With rev-vdW-DF2, we obtain for InGaO3 (Cmc21) (+2% biaxial strain in the (010) plane) a hole eff. mass (directional harmonic avg.) of 1.558 m₀, an E_strain of 7.104 meV per atom and an average of the two in-plane principal stresses (tension taken as positive) of 4.550 GPa. Calculations on FeCo4Ga5 (P4/mmm) with r2SCAN (remark: doubtful) yield an a of 2.838 Å, a cell length c of 14.75 Å, a D_calc of 8.949 g/cm^3 and an average nearest-neighbor distance of 2.477 Å. With PET-OMAD-S (machine-learned potential), we obtain for HgMg2S2Te (P3m1) a single-crystal elastic constant C44 of 8.96 GPa, a polycrystalline Poisson's ratio ν (Hill average) of 0.380, a longitudinal sound velocity v_l (polycrystalline) of 3.702 km s⁻¹, a transverse acoustic velocity v_T in polycrystalline form of 1.629 km s⁻¹ and a θ_D from the mean sound velocity of 183.7 K. Calculations on NbAl3CN3 (P3m1) with HSE06 yield a theoretical bandgap of 0.0 eV. With rMS-RPBEl, we obtain for NiAg2Mn2O6 (R3) (at 6 GPa) a largest local magnetic moment (spin contribution) of 2.743 Bohr magnetons. With rev-vdW-DF2, we obtain for Hf4ZrSe8Te2 (P3m1) (at 6 GPa) a theoretical bandgap of 0.0 eV. Calculations on YCo2P2 (I4/mmm) with HSE06 yield a magnetization M of 0.4 μ_B/atom. With LDA, we obtain for YPdAl5 (P4/mmm) (-0.5% uniaxial strain along [100]) a DOS within ~0.2 eV of E_F of 0.320 states/eV per atom. Calculations on CH7P7O4 (Pc) (+2% biaxial strain in the (100) plane) with r2SCAN+D3(BJ) yield an E_strain of 0.888 meV per atom and an average of the two in-plane principal stresses (tension taken as positive) of 0.476 GPa. With PET-OMat-S (machine-learned potential), we obtain for Sc6AlN7 (I4/mmm) a lowest zone-center optical phonon frequency (negative if imaginary) of -131.9 cm-1. Calculations on BaCaRh4In2 (P2/m) (+3.6% biaxial strain in the (001) plane, other dimensions held) with r2SCAN yield a DOS within ~0.2 eV of E_F of 0.728 states/eV per atom and an average of the two in-plane principal stresses (tension taken as positive) of 4.817 GPa. With r2SCAN+rVV10, we obtain for Sb4SeS2 (R-3m) a VRH shear modulus G of 21.06 GPa, a VRH Young's modulus of 53.22 GPa, a single-crystal elastic constant C11 of 92.37 GPa, a single-crystal elastic constant C12 of 33.30 GPa, a single-crystal elastic constant C13 of 26.58 GPa and a single-crystal elastic constant C33 of 32.55 GPa. With PBEsol, we obtain for Ca2AgSbS4 (Cmmm) a V/N of 21 A^3/atom. With GW (G0W0@r2SCAN), we obtain for SnSi5N8 (Pm) (+6.75% shear strain between [010] and [001]) an onset energy of strong light absorption (abs. coeff. 10/μm) of 6.096 eV, an optical reflectivity at a wavelength of 589 nm of 10.79 %, an index of refraction at 589 nm of 1.979, an imaginary part of the refractive index at 589 nm of 0.000, an index of refraction at 193 nm of 2.379 and an imaginary part of the refractive index at 193 nm of 0.212. Calculations on SnPTe3 (Pm) (Pm order with 67% unlike pairs) with PBEsol yield a DOS within ~0.4 eV of E_F of 0.342 states/eV per atom. Calculations on potassium metaniobate (Amm2) (at 7.5 GPa) with HSE06 yield a theoretical lowest direct bandgap of 4.151 eV. Calculations on InGa4AlN6 (Pmm2) with r2SCAN+D3(BJ) yield an effective mass of electrons of 0.18 m₀. With HSE06, we obtain for Lu3O8 (P-62m) a theoretical bandgap of 0.0 eV. Calculations on C6H10Br2HgN2S4 (P-1) (at 6 GPa) with r2SCAN yield a theoretical lowest direct bandgap of 2.987 eV. Calculations on ScC2 (C2/m) with PBEsol yield a DOS within ~0.2 eV of E_F of 0.110 states/eV per atom, a VRH shear modulus G of 65.50 GPa, a VRH Young's modulus of 167.3 GPa, a polycrystalline Poisson's ratio ν (Hill average) of 0.277, a longitudinal sound velocity v_l (polycrystalline) of 7.775 km s⁻¹ and a transverse acoustic velocity v_T in polycrystalline form of 4.316 km s⁻¹. Calculations on Mg2Cu4SiGeS6Se2 (Cm) with SevenNet-0 (machine-learned potential) yield a V/N of 20 A^3/atom. With r2SCAN, we obtain for LuFeC2 (P4/nmm) a single-crystal elastic constant C13 of 36.54 GPa, a single-crystal elastic constant C33 of 338.9 GPa, a single-crystal elastic constant C44 of 71.38 GPa, a largest local magnetic moment (spin contribution) of 2.212 Bohr magnetons, a polycrystalline Poisson's ratio ν (Hill average) of 0.228 and a longitudinal sound velocity v_l (polycrystalline) of 5.438 km s⁻¹. With SG4, we obtain for Ba2AlSnP (P21/m) a V/N of 33 A^3/atom. Calculations on Mg3HgZnSe5 (R3m) with PET-MAD-S 1.6 (machine-learned potential) yield an incompressibility of 49 GPa. With SCAN, we obtain for Cr2TaWN4 (P3m1) (remark: doubtful: the average over energy may be far from the value at the Fermi level itself, and can even change the other way) a DOS within ~0.2 eV of E_F of 0.384 states/eV per atom. With HSE06, we obtain for Na2Li2MgZnTe4 (Cm) an effective mass of electrons of 0.19 m₀. With PBEsol, we obtain for Ni3RhPt4 (I4/mmm) a magnetization M of 0.4 μ_B/atom. Calculations on keatite (silicon(IV) oxide) (P43212) with HSE06 yield a theoretical bandgap of 7.5 eV. Measurements on SiO2 (hexagonal, P3121) find a band gap of 8.9 eV (direct). Calculations on Ag2CuAl (P4/mmm) with PBEsol yield a θ_D from the mean sound velocity of 286.8 K. Calculations on hexagonal close-packed elemental ruthenium (+0.8% biaxial strain in the (0001) plane) with CHGNet 0.3.0 (machine-learned potential) (remark: without LO-TO splitting) yield a maximum zone-center phonon frequency (no LO-TO splitting) of 124 cm-1. With SG4, we obtain for NbPt3 (P21/m) (at 15 GPa) a DOS within ~0.4 eV of E_F of 0.498 states/eV per atom. With r2SCAN, we obtain for Cu2Ag7 (P-31m) (at 6 GPa) an a of 4.849 Å, a cell length c of 6.781 Å, a D_calc of 10.61 g/cm^3, an average nearest-neighbor distance of 2.727 Å, a d_min(Ag–first shell) of 2.725 Å and a longest Ag bond length in the first coordination shell of 2.888 Å.